First-principles data

PBE0-D3(BJ)//ωB97X-D3(BJ) run on the gas-phase ion-pair formation e⁻ + AuMe2(PMe3) → AuMe(PMe3)⁺ + CH3⁻ + e⁻ (remark: not checked against measurements) finished: thermodynamic energy threshold E_thr at 0 K = 7.95 eV
rev-vdW-DF2 run on dissociation of adsorbed CHCHCC into adsorbed CCHCC and H on the Al/Co-terminated CoAl(110) surface (remark: not checked against measurements) finished: reaction energy with each species adsorbed separately = -0.14 eV
r2SCAN run on amorphous InGaZnO4, Zn atom (bonded to 5 O; 3.91 Å from the defect) at an O vacancy (charge 0; the missing O was bonded to 1 In and 3 Zn; nearest metals Zn at 1.7 Å, Zn at 1.9 Å, In at 2.0 Å, Zn at 2.5 Å and Ga at 3.5 Å) (remark: not checked against measurements; a learned potential made the glass; it may ionize in a larger cell; with the core hole its sign may differ) finished: initial-state Zn 1s binding energy relative to the average for zinc in the defect-free film = -0.11 eV, initial-state contribution to the Zn 1s binding energy shift, referenced to the same atom with no defect present = -0.08 eV
HSE06 on r²SCAN geometries run on amorphous In-Ga-Zn-O (In:Ga:Zn = 5:1:6), O atom (neighbours Zn at 1.96 Å (which has 4 O), In at 2.10 Å (4 O), In at 2.16 Å (6 O), Ga at 2.19 Å (5 O); 3.34 Å from the defect) at an O vacancy (charge +1; the missing O was bonded to 1 In and 3 Zn; nearest metals Zn at 1.8 Å, In at 2.0 Å, Zn at 2.5 Å, Zn at 2.8 Å and Zn at 3.7 Å) (remark: a learned potential made the glass; it may ionize in a larger cell; this form is never the stable one in HSE06) finished: atomic s spin population ρs in the PAW sphere = 0.008 electrons, np↑ − np↓ within the atomic PAW sphere = 0.103 electrons
rev-vdW-DF2 run on CH3NCH2 surface species on ScSi(010) with Sc and Si in the topmost layer (axis lengths c < a < b) (remark: this method missed its lab check; the program warned about an electronic state) finished: adsorption energy (negative values indicate binding) = -1.74 eV, formation energy taking CH4(g), NH3(g) and H2(g) as reference states = 1.37 eV
r²SCAN+rVV10 run on ethanethiol/Al(111) adsorption system with a bare substrate surface, non-dissociative adsorption, θ = 0.91 nm⁻² finished: shortest bond from adsorbate S to surface Al = 2.61 angstrom, largest-magnitude change in S-C bond length on adsorption (signed) = 0.014 angstrom
rev-vdW-DF2 run on (101) surface of α-cristobalite SiO2 with 4.9 Q³ silanols/nm², band of the Si-O stretch of OH bonded to Si (mixed with the motion of the slab's own bonds; the lower in wavenumber of 2 such; one mode per cell) at the reacting site after the step O-H* + Hf(MeCp)2Me(OMe) → O-Hf(MeCp)2(OMe)* + CH4, lateral cell size 1.6 nm² (remark: the product may have lower forms) finished: ⟨d⟩ of the stretching bonds = 1.635 angstrom
RPBE//rev-vdW-DF2 run on PtSi deposition via Pt(PF3)4(g) + SiH4(g) → PtSi(s) + 4 PF3(g) + 2 H2(g) (remark: this method missed its lab check, putting depositions too far uphill) finished: electronic reaction energy ΔEr = 0.20 eV, reaction free energy ΔG(T = 200 °C, pi = 1 bar for each gas) = -2.86 eV, reaction free energy ΔG(T = 300 °C, pi = 1 bar for each gas) = -3.43 eV, reaction free energy ΔG(T = 400 °C, pi = 1 bar for each gas) = -4.00 eV
LAK + Boltzmann transport run on thin melt-quenched Ta cap on face-centered cubic Cu(100), layer coverage 26 nm⁻², mean over 2 configurations, surface supercell area 102 Å² (remark: the same calculation in r2SCAN missed its lab check; a learned potential made the layer; so thin a layer can crystallize, which makes the result depend on the cell) finished: diffusivity of surface scattering, 1 - p (0 if perfectly specular) = 1.001, Δρ·d per surface, thick-film limit = 11.42 μΩ cm nm
r²SCAN with a full core hole run on amorphous In-Ga-Zn-O (In:Ga:Zn = 2:1:2), O atom (neighbours Ga at 1.87 Å (which has 5 O), Zn at 1.97 Å (4 O), In at 2.23 Å (5 O), In at 2.31 Å (6 O); 2.96 Å from the defect) at an O vacancy (charge 0; the missing O was bonded to 2 In and 2 Zn; nearest metals Zn at 1.6 Å, Zn at 1.7 Å, In at 1.9 Å, In at 2.6 Å and Ga at 3.4 Å) (remark: such values missed their lab check; a learned potential made the glass) finished: ΔE_onset (O K-edge XAS, relative to the same atom without the defect) = -0.26 eV, O K-edge XANES centroid shift (same atom, with defect minus without) = 0.20 eV
r²SCAN+rVV10 run on NiCp2 adsorbed on amorphous Al2O3 with 7.2 OH per nm², non-dissociative adsorption, θ = 0.90 nm⁻² (remark: not checked against measurements; one small patch, and a learned potential made the glass; the surface is metastable, as it has a lower form) finished: E_ads (negative for stable adsorption) = -0.86 eV
ωB97M-V/C-PCM//B3LYP-D4 run on hydrolysis of the Si–N linkage of the SiF2-NH moiety in a ring-shaped silicon nitride model cluster, SiF2NH(SiH2NH)2, in water with H3O⁺ acting as the acid, 3 added explicit waters, c(etchant) = 1 mol/L, along the associative path (remark: this method missed its lab check) finished: ΔG(separated reactants → reactant complex) at 25 °C = 44.0 kJ mol⁻¹, ΔG‡(TS1) vs. separated reactants (Si–O formation, 25 °C) = 51.0 kJ mol⁻¹, Gibbs energy change from the separated reactants to the first intermediate (adduct) at 25 °C = 44.2 kJ mol⁻¹, ΔG(IM2) relative to isolated reactants (adduct, T = 25 °C) = 52.4 kJ mol⁻¹, ΔG‡ of TS3 (step with 2 H transfers) with respect to the separated reactants at 25 °C = 61.2 kJ mol⁻¹, Gibbs free energy change for forming the third intermediate (adduct) from the isolated reactants at 25 °C = 28.2 kJ mol⁻¹
ωB97X-D3(BJ) run on gaseous RhMe(CO)2, name: dicarbonyl(methyl)rhodium finished: ZPVE = 1.406 eV
r²SCAN-D4//ωB97X-D3(BJ) run on gas-phase dissociative electron attachment e⁻ + PH2Et → PH2⁻ + C2H5 (remark: not checked against measurements) finished: thermodynamic energy threshold E_thr at 0 K = 1.52 eV
PW6B95-D3(BJ)//ωB97X-D3(BJ) run on reactant complex of the gas-phase abstraction Ru(EtCp)(dmpd) + OH → Ru(cyclo[C(CHCH3)CHCHCHCH])(dmpd) + H2O, doublet; dmpd: 2,4-dimethylpentadienyl (remark: not checked against measurements) finished: enthalpy relative to the separated reactants at 298 K = -53.0 kJ mol⁻¹
PBE0-D3(BJ) run on gas-phase reaction SiH2Br2 → SiHBr2 + H (remark: not checked against measurements) finished: enthalpy of reaction at 298 K = 353.9 kJ mol⁻¹, ΔS_rxn (298 K, 1 bar) = 124 J/(mol K)
r2SCAN run on hexagonal gallium nitride (space group P63mc, hexagonal), wurtzite phase, tensile loading in the [0001] direction under 8 GPa constant confining pressure, remaining stresses relaxed, stress and strain measured from the hydrostatically compressed state finished: shortest interatomic distance d(Ga–N) at the highest stress for pairs that were neighbours before straining = 1.93 angstrom, length of the longest original Ga–N bond at the stress maximum = 2.22 angstrom
DD-RSH-CAM run on anatase titanium dioxide (space group I41/amd, tetragonal), point defect Sr_Ti finished: r_min(Sr–O), charge state q = 0 = 2.23 angstrom, off-centre displacement of the Sr atom at charge 0 = 0.50 angstrom, r_min(Sr–O), charge state q = -2 = 2.23 angstrom, off-centre displacement of the Sr atom at charge -2 = 0.00 angstrom
RPBE//rev-vdW-DF2 run on reaction Sc(CH3CH(CH2)CH3)Br2* → Sc(CH3C(CH2)CH3)Br2* + H* on Al/Sc-terminated Al3Sc(111) (remark: this method puts whole depositions too far uphill) finished: reaction energy with each species adsorbed separately = -0.06 eV
HSE06 run on O vacancy decorated with 2 H atoms near the amorphous Al2O3/amorphous InGa3Zn2O8 interface, d_int = 1.1 Å (in a-InGa3Zn2O8, from interface #1) (remark: one site in one model; shallow levels aren't counted; the passivant doesn't stay bonded at the defect; includes a wider rearrangement of the stack) finished: thermodynamically stable charge state with EF at the valence band maximum of amorphous InGa3Zn2O8 = 4 e, q(EF = E_CBM), a-InGa3Zn2O8 = 2 e
rev-vdW-DF2 run on SiH2Cl_ads → SiHCl_ads + H_ads on silicon-terminated NbSi2(10-12) (remark: this method missed its lab check) finished: barrier height from the adsorbed reactant to the transition state = 0.13 eV
RPBE//rev-vdW-DF2 run on the reaction PO* → O* + P* on Mo(321) finished: barrier height from the adsorbed reactant to the transition state = 0.01 eV
HSE06 on r²SCAN geometries run on Ga2O3 (amorphous), Ga atom (bonded to 5 O; to 4 O without the defect; 3.90 Å from the defect) at an O vacancy (charge 0; the missing O was bonded to 3 Ga; nearest metals Ga at 1.6 Å, Ga at 1.6 Å, Ga at 1.9 Å, Ga at 3.4 Å and Ga at 3.5 Å) (remark: such values missed their lab check; a learned potential made the glass; the sign means little, as η is near 1) finished: ⁷¹Ga NMR quadrupolar coupling parameter C_Q = 21.1 MHz
HISS run on diamond cubic Si (space group Fd-3m), Ga on Si's site next to interstitial C, net spin 0 μB at charge +1 and 1 μB at charge 0, in a metastable form at charge 0 (remark: it has rearranged away from the named sites; one vibration describes it poorly; from an extrapolated curve; such values missed their lab check) finished: mean number of phonons emitted (Huang–Rhys factor) on relaxing in charge state 0 from the charge +1 geometry = 37